First-principles data

When substitutional F on the O site (next to 2 Hf) in ZrHfBa2O6 (P4/mmm, no. 123) (1 out of 18) is calculated with SevenNet-l3i5 (machine-learned potential), the substitutional energy is -0.01 eV. We ran PBEsol on substitutional Zr on the Nb site in Co3Nb2Ta (P4/mmm, no. 123) (1 out of 8) and found that its substitutional energy is -0.41 eV. We ran PET-OMat-S (machine-learned potential) on Sc substituting for V in Hf2VTiSi4 (Pm) (1 in 4) and found that its substitutional energy is -0.94 eV. We ran PBEsol on substitutional Ga on the Zn site in ordered Mg0.8Zn0.2O (R-3m, no. 166) (1 out of 4) and found that its substitutional energy is 1.39 eV. We ran PET-OMAD-S (machine-learned potential) on substitutional B on the C site in anti-CdI2-type Ta2C (1 out of 9) and found that its substitutional energy is 0.58 eV. We ran PBE+D3(BJ) on substitutional As on the S site (site 1 of 3) in PtSn2S6 (P-3m1, no. 164) (1 out of 24) and found that its substitutional energy is 0.86 eV. We ran MACE-MPA-0 (machine-learned potential) on substitutional Cd on the Ga site in In2Al3GaN6 (P3m1, no. 156) (1 out of 4) and found that its substitutional energy is 2.70 eV. We ran r2SCAN on substitutional Cl on the C site in Hf3CN2 (C2/m, no. 12) (1 out of 5) (remark: doubtful) and found that its substitutional energy is 3.62 eV. When substitutional C on the Se site in Bi2Se (I41/amd, no. 141) (1 out of 8) is calculated with PET-MAD-S 1.6 (machine-learned potential), the substitutional energy is 4.05 eV. We ran PBE on substitutional Sb on the Si site in ordered Sn0.375Si0.125Ge0.5 (P3m1, no. 156) (1 out of 4) (remark: doubtful: it includes the strain energy of another functional's geometry) and found that its substitutional energy is -0.10 eV. We ran LAK on substitutional Sn on the Mg site in Al3Mg (Cmmm, no. 65) (1 out of 8) (remark: doubtful) and found that its substitutional energy is 1.08 eV. When substitutional Cd on the Ag site in AgSe (F-43m, no. 216) (1 out of 16) is calculated with PBEsol (remark: doubtful: it includes the strain energy of another functional's geometry), the substitutional energy is -1.19 eV. When substitutional B on the Si site (site 2 of 2) in ordered Ge0.25Si0.75O2 (P-4, no. 81) (1 out of 6) is calculated with PBEsol, the substitutional energy is 4.29 eV. We ran PET-OMat-S (machine-learned potential) on substitutional Mg on the Al site (site 1 of 3) in ordered Ga0.5Al0.5As (P1, no. 1) (1 out of 6) and found that its substitutional energy is 0.59 eV. We ran PBE on substitutional Ca on the Na site in Mo3NaSe3 (P63/m, no. 176) (1 out of 4) (remark: doubtful: it includes the strain energy of another functional's geometry) and found that its substitutional energy is -0.53 eV. When substitutional Bi on the Zn site (site 2 of 4) in Zn4MgSSe4 (R3m, no. 160) (1 out of 12) is calculated with PBE (remark: doubtful: it includes the strain energy of another functional's geometry), the substitutional energy is 2.19 eV. We ran MACE-MPA-0 (machine-learned potential) on substitutional Cu on the Ni site in Ni3Mn3AsP2 (P-6, no. 174) (1 out of 9) (remark: not the ground state) and found that its substitutional energy is 1.04 eV. When substitutional Sb on the Se site (site 1 of 4) in Mo2WNbSe8 (Pmm2, no. 25) (1 out of 16) is calculated with optB86b-vdW (remark: doubtful: it includes the strain energy of another functional's geometry), the substitutional energy is 1.85 eV. We ran rev-vdW-DF2 on substitutional Fe on the vanadium site in MoV4Ta (F-43m, no. 216) (1 out of 16) (remark: doubtful: it includes the strain energy of another functional's geometry) and found that its substitutional energy is -0.48 eV. When substitutional S on the P site (site 2 of 2) in TiP-type HfP (P63/mmc, no. 194) (1 out of 16) is calculated with PBEsol, the substitutional energy is -0.11 eV. When Sc substituting for Zr (site 1 of 2) in ZrSiC2 (P3m1) (1 in 8) is calculated with PET-MAD-S 1.6 (machine-learned potential), the substitutional energy is 0.59 eV. We ran r2SCAN on Cl substituting for O (next to 2 Ge and 1 Si) in GeSiO4 (Cmmm) (1 in 16) and found that its substitutional energy is 8.11 eV. When substitutional Te on the Se site in ZnCdSSe (R3m, no. 160) (1 out of 7) is calculated with LDA, the substitutional energy is 0.52 eV. We ran PET-MAD-S 1.6 (machine-learned potential) on substitutional As on the Se site (site 1 of 3) in MoNbSSe3 (P3m1, no. 156) (1 out of 12) (remark: doubtful: it includes the strain energy of another functional's geometry) and found that its substitutional energy is 1.16 eV. We ran PBE on a substitutional Br atom in trigonal Te (P3221, no. 154) (1 out of 27) (remark: doubtful: it includes the strain energy of another functional's geometry) and found that its substitutional energy is -0.05 eV. When substitutional Zn on the Al site in AlAgLi2 (F-43m, no. 216) (1 out of 8) is calculated with PBEsol, the substitutional energy is 0.23 eV. When substitutional As on the Se site in a sheet of ordered AlSe0.5S0.5 (1 out of 9) is calculated with PBEsol, the substitutional energy is 2.16 eV. We ran RPBE on substitutional Bi on the Si site (site 1 of 2) in ZrHfSi2O8 (I-4m2, no. 119) (1 out of 6) (remark: doubtful: it includes the strain energy of another functional's geometry) and found that its substitutional energy is 9.03 eV. We ran PET-OMat-S (machine-learned potential) on substitutional P on the Se site (site 4 of 4) in SnSSe (Cm, no. 8) (1 out of 8) (remark: doubtful: it includes the strain energy of another functional's geometry) and found that its substitutional energy is 1.80 eV. When substitutional Mn on the Nb site in Nb2TaP3 (P-6m2, no. 187) (1 out of 8) is calculated with r2SCAN (remark: doubtful: it includes the strain energy of another functional's geometry), the substitutional energy is 2.09 eV. We ran r2SCAN on substitutional Co on the Ni site in Al4NiPt3 (R3, no. 146) (1 out of 4) and found that its substitutional energy is 0.86 eV. When substitutional Br on the S site (site 4 of 4) in Zn3Cd2S4Se (Cm, no. 8) (1 out of 12) is calculated with PBE+D4, the substitutional energy is 1.38 eV.